DFT results

Task: estimate the DFT (r2SCAN) result for a V$_{\mathrm{K}}^{×}$ center in triclinic AuBr$_{6}$K (P$\bar{1}$, no. 2) (32-atom simulation cell, with respect to the elemental phases).
Answer: energy of formation 5.02 eV

Task: estimate the hybrid DFT (HSE06) result for a S$_{\mathrm{P}}$ center (site 3 of 4) in monoclinic Al$_{3}$As$_{3}$In$_{4}$P$_{4}$ (Cm, no. 8) (1 of 12 replaced) (remark: doubtful: it includes the strain energy of another functional's geometry).
Answer: energy of substitution 0.58 eV

Q: What does MACE-MPA-0 (machine-learned potential) give for orthorhombic PtY$_{3}$ (Pnma, no. 62)?
A: The ΔH$_{f}$ is -0.71 eV/atom.

Task: estimate the DFT-PBEsol result for the (1 1 1) surface plane of diamond (C) (6.2 Å slab, dangling bonds saturated with H).
Answer: CBM depth below vacuum 0.89 eV

Task: estimate the hybrid DFT (HSE06) result for hexagonal Ba$_{3}$BiNa$_{3}$Sb$_{2}$ (P$\bar{6}$2m, no. 189).
Answer: lattice parameter a 8.566 Å, lattice parameter c 5.081 Å, density 4.801 g cm⁻³, average nearest-neighbor distance 3.397 Å and mean separation ⟨d⟩ between barium and its 15 closest neighbors 3.975 Å

Task: estimate the DFT-PBEsol result for monoclinic Fe$_{8}$Ir (C2/m, no. 12).
Answer: lattice parameter a 8.990 Å, cell parameter along the b axis 8.540 Å, lattice parameter c 2.827 Å, density 10.30 g cm⁻³, average nearest-neighbor distance 2.414 Å and mean separation ⟨d⟩ between iridium and its 14 closest neighbors 2.654 Å

Task: estimate the rev-vdW-DF2 result for monoclinic ordered PdTe$_{0.5}$SeS$_{0.5}$ (P2$_{1}$, no. 4).
Answer: electronic DOS in a window of about ±0.4 eV centered on the Fermi energy 0.372 states/eV per atom

Q: What does HISS give for the (1 0 0) surface plane of tetragonal Cl$_{4}$Cs$_{2}$O$_{2}$Os (I4/mmm, no. 139) (film thickness 10.8 Å)?
A: The CBM depth below vacuum is 3.74 eV.

Task: estimate the DFT-PBEsol result for hexagonal Al$_{3}$Cu$_{2}$RhSc$_{3}$ (P$\bar{6}$2m, no. 189).
Answer: V/N 16.5 Å3/atom

Q: What does rVV10 give for a neutral W vacancy (site 1 of 2) in TaW2SnS8 (P3m1) (36-atom cell)?
A: The electronic DOS in a window of about ±0.4 eV centered on the Fermi energy is 0.272 states/eV per atom.

Task: estimate the SevenNet-0 (machine-learned potential) result for monoclinic Hf$_{3}$Ir$_{10}$Ta$_{3}$ (P2/m, no. 10).
Answer: ΔH$_{f}$ -0.78 eV/atom

Task: estimate the DFT (r2SCAN) result for monoclinic Fe$_{3}$Ni$_{6}$Pd (P2$_{1}$/m, no. 11).
Answer: electronic DOS in a window of about ±0.4 eV centered on the Fermi energy 0.752 states/eV per atom, spin polarization near E$_{F}$ -63.47 % and highest spin magnetic moment among all atomic sites 3.148 μ_B

Q: What does DFT (LDA) give for tetragonal AgCa$_{3}$Pd$_{2}$ (P4/mmm, no. 123)?
A: The electronic DOS in a window of about ±0.2 eV centered on the Fermi energy is 0.368 states/eV per atom.

Task: estimate the HISS+SOC result for the (1 0 0) surface plane of D022 Ni$_{3}$W (film thickness 3.5 Å).
Answer: electronic DOS in a window of about ±0.2 eV centered on the Fermi energy 0.550 states/eV per atom

Task: estimate the hybrid DFT (HSE06) result for a neutral Bi-on-S antisite in a sheet of Bi2S2Se (35-atom cell, from the pure elements) (remark: doubtful: it includes the strain energy of another functional's geometry).
Answer: energy of formation 1.65 eV

Task: estimate the HSEsol result for a (110) film of MgSc3In2 (about 8 Å thick, with Al for the outermost In).
Answer: electronic DOS in a window of about ±0.2 eV centered on the Fermi energy 0.795 states/eV per atom

Task: estimate the DFT (LDA) result for the (11-20) surface of MgCd3S3Se (P3m1) (10.4 Å film).
Answer: theoretical smallest direct gap 1.606 eV

Task: estimate the HISS result for the (11$\bar{2}$0) surface plane of hexagonal CuInSc (P6$_{3}$/mmc, no. 194) (film thickness 9.0 Å).
Answer: vacuum work function 4.35 eV

Q: What does DFT-PBEsol give for a V$_{\mathrm{S}}^{×}$ center in rhombohedral As$_{4}$GeS$_{3}$Y$_{8}$ (R$\bar{3}$m, no. 166) (supercell size: 32 atoms)?
A: The electronic DOS in a window of about ±0.4 eV centered on the Fermi energy is 0.288 states/eV per atom.

Q: What does DFT-PBEsol give for a Sb$_{\mathrm{Te}}$ center (site 2 of 2) in hexagonal Cd$_{3}$SeTe$_{2}$ (P6$_{3}$mc, no. 186) (1 of 12 replaced) (remark: doubtful)?
A: The total spin moment per cell is 0.480 μ_B and the highest spin magnetic moment among all atomic sites is 0.099 μ_B.

Q: What does DFT (LDA) give for a two-dimensional crystal of rhombohedral As$_{2}$GeTe$_{4}$ (R$\bar{3}$m, no. 166) (2-layer-thick film)?
A: The harmonic average of the effective mass of holes over crystal directions is 0.388 m0.

Task: estimate the TASK result for S substituting for O in LaAlB2O6 (R-3) (16.7% S).
Answer: theoretical maximum gap around the Fermi energy 4.898 eV and theoretical occupied-unoccupied gap 4.898 eV

Task: estimate the DFT-PBEsol result for the (10$\bar{1}$1) surface plane of trigonal Ag$_{2}$Pd$_{7}$ (P$\bar{3}$1m, no. 162) (film thickness 10.6 Å).
Answer: vacuum work function 4.95 eV

Task: estimate the HSE06+D3 result for monoclinic PtS$_{4}$Se$_{2}$Sn$_{2}$ (Cm, no. 8).
Answer: mean separation ⟨d⟩ between tin and its 6 closest neighbors 2.603 Å